According to PBEsol, BaPbSn2O6 (P4/mmm) (-0.5% uniaxial strain along [100]) has a lattice parameter c of 8.214 Å, a crystal density of 8.157 g/cm^3, a mean nearest-neighbour (NN) spacing of 2.215 Å, a shortest bond length from Sn to its first coordination sphere of 2.032 Å, a maximum first-shell bond length around tin of 2.075 Å and an average transverse strain of 0.125 %.